Simulation summary

DFT (PBEsol) predicts that Ti₂CoCu [Pm, monoclinic] has an average Ti-site bond length (7 nearest neighbors) of 2.580 Å.